## cleavage of the Ti–O bond of Ti(OSiH3)2(OH)–OSiH3, a molecular model of titanium silicate, by H2O2 in aqueous solution with retention of the O–O linkage, 3 extra explicit H2O, [etchant] = 1 M, incoming ligand coordinates to the metal first
PBE0-D3(BJ)/SMD//B3LYP-D4 results
remark: this method missed its lab check; the change with temperature is unreliable; the metal has fewer neighbors than in many solids, so may react far more easily than its film; the metal may hold too few waters; ωB97M-V's barriers on metals are below measured ones; forms with a further bridge, which can be much lower, were left out
log10 of the Eyring rate per bond in s⁻¹ (80 °C, 1 mol/L of etchant): 4.4

## a bilayer of SnSSe (Se-Sn-S from the bottom) on SnSe2 in AbC BaC stacking, sites lettered from the bottom, anions in capitals, strained to a common lattice
r2SCAN+rVV10 results
remark: not checked against measurements
energy relative to AbC AcB stacking: 4.42 meV per unit cell
interlayer spacing between the facing atomic planes: 3.159 Å
electrostatic potential step (vacuum above minus below): -309.0 mV
interlayer shear mode of rigid layers: 15.8 cm-1
interlayer breathing mode of rigid layers: 26.9 cm-1
electron transfer from the lower layer to the upper: 0.13 ×10¹² cm⁻²

## reaction TiBr4* → TiBr3* + Br* on Al-terminated γ-TiAl(110) precovered with 3.7 CH3CH(CH2)CH3 per nm², supercell area of 1.37 nm²
optB88-vdW//rev-vdW-DF2 results
remark: the same calculation in rev-vdW-DF2 missed its lab check on clean surfaces' barriers; the surface itself rearranges; the program warned about an electronic state; an adsorbed state may be short-lived; the layer rearranges into a higher form than its reference, and a lower one may exist; may include a further rebuilding of the surface; getting through the layer probably has a higher barrier; no saddle, as the path falls straight to the products
energy of the proposed path's top above the adsorbed reactant: 0.04 eV

## Si(111) with every top Si atom bearing a single H, etch step (*Si)GeCl3 + Cl(g) → *Si• + GeCl4(g) (Cl• breaking the last Ge-Si back bond, from the Ge side), 1.15 nm² supercell
r2SCAN+rVV10 results
zero-point correction to the activation barrier (from the adsorbed state): -0.01 eV

## Cu in Fm-3m, Mn-Mn pair (Mn on Cu's site), 108-site supercell, 2.58 Å apart, on lattice sites 2.53 Å apart, sharing 4 host neighbours, antiparallel moments
RPBE on rescaled r2SCAN geometries results
remark: the same calculation in r2SCAN missed its lab check on indium's pairs in Cu and Ag
binding energy (positive if they attract): 0.034 eV

## pre-reaction complex of the gas-phase ligand exchange AlH(CH3)Cl + BH3 → AlH2Cl + BH2CH3, spin-zero state
PW6B95-D3(BJ)//ωB97X-D3(BJ) results
remark: not checked against measurements
enthalpy at 298 K relative to the separated reactants: -170.2 kJ/mol

## the reaction Al(acac)(CH3)* → Al(acac)* + CH3* on Al-terminated NiAl(100), acac: acetylacetonate
harmonic transition-state theory on RPBE//rev-vdW-DF2 results
log10 of the forward rate constant in s⁻¹ (200 °C): 0.6
log10 of the forward rate constant in s⁻¹ (300 °C): 2.8
log10 of the forward rate constant in s⁻¹ (400 °C): 4.3
log10 of the backward rate constant in s⁻¹ (300 °C, per site at unit coverages): 6.9

## α-quartz SiO2(10-10) with 7.6 vicinal silanols per nm², etch step (*O)SiF3 + H2O(g) → *OH + SiF3(OH)(g) (H2O breaking the last Si-O back bond; once the site has reacted with 2 HF), 1.31 nm² cell
HSE06-D3(BJ)//r2SCAN+rVV10 with a CCSD(T) cluster correction results
remark: not checked against measurements
adsorption energy before reaction (negative if bound): -0.68 eV
reaction energy (from the separated reactants to the separated products): 0.18 eV
reaction energy (from the separated reactants to the adsorbed products, before desorption): -0.59 eV
desorption energy of the gaseous product: 0.76 eV

## gas-phase dissociative electron attachment e⁻ + PdCpH → PdH⁻ + Cp
ωB97M-V//ωB97X-D3(BJ) results
remark: not checked against measurements
thermochemical threshold energy at 0 K: 0.90 eV

## amorphous In-Ga-Zn oxide (In:Ga:Zn = 2:1:2), O atom (bonded to 3 In and 1 Ga at 1.91 to 2.21 Å), defect-free, quenched sample 7
HSE06 on r2SCAN geometries results
remark: such values missed their lab check; a learned potential made the glass
quadrupole coupling C_Q of ¹⁷O: 1.09 MHz

## monoclinic ordered Ga0.125Al0.875N in Cm, Bi dopant on an Al site, ordered alloy, Wyckoff position 4b, coordinated by 4 N at an average distance of 1.89 Å
r2SCAN with HSE06 band edges results
remark: a charge may not be stable
lowest stable charge: -2 e

## bilayer of α-In2Se3-type Al2Te3 (fourfold side down) sliding from AbBcA BcCaB to AbBcA CaAbC stacking, bottom-up stacking notation, uppercase anions
rev-vdW-DF2 results
remark: not checked against measurements; rough, as the gap is nearly or fully closed
change in the electrostatic potential step (vacuum above minus below): 24.3 mV
switchable 2D polarization (half the magnitude of the change in the vertical dipole per area): 0.107 pC/m

## Si dangling bond (backed by two Si and one O) with added O near the interface of HfO2/SiO2 on Si(001), bottom interface Si(001)/SiO2, no. 4, 0.5 Å on the Si side
HISS results
remark: one site in one model; shallow levels aren't counted; a lower structure may be missing; the passivant also bonds to other atoms; includes a wider rearrangement of the stack
stable charge across the gap of Si: -1 e

## W(110) surface, bare before 14.2 O per nm² were added, one impact of a neutral 25 eV Ar atom, along the normal, aimed 0.1 Å from the highest W atom, closest distance of the line 1.59 Å to O 1.2 Å above the top and 1.61 Å to O 1.2 Å above the top, with the slab at 0 K, depths taken from the host's highest atom, positive beneath, negative above
r2SCAN molecular dynamics results
remark: one trajectory, not a mean
gain in potential energy (at 1.2 fs): -0.04 eV
gain in potential energy (at 7.1 fs): 0.09 eV
gain in potential energy (at 13 fs): 1.25 eV
gain in potential energy (at 19.1 fs): 5.63 eV
gain in potential energy (at 27.2 fs): 15.59 eV
gain in potential energy (at 30.4 fs): 19.07 eV

## bare Mo(110) surface, ordered monolayer of the carboxylic acid C12H25NO2 (R-COOH → RCOO* + ½ H2, R = 11-aminoundecyl), surface density 4.09 molecules per nm², 2 in each cell
optB88-vdW on rev-vdW-DF2 geometries results
remark: not checked against measurements; a carboxylate has bent over, and binds through its carbon too
reaction energy per molecule (from the uncoated surface and the gas, negative if favourable): -3.67 eV

## vacant Al site near the interface of SiO2 on both polar faces of Al0.25Ga0.75N, 0.6 Å into the Al0.25Ga0.75N from interface 1, the metal face, (0001), of Al0.25Ga0.75N against SiO2, at a site bonded to 3 N + 1 O
HISS results
remark: one site in one model; a metastable level in HSE06; includes a wider rearrangement of the stack; a broken-symmetry spin state; the same calculation in HSE06 missed its lab check
transition level above valence band of Al0.25Ga0.75N (+1/0): 2.00 eV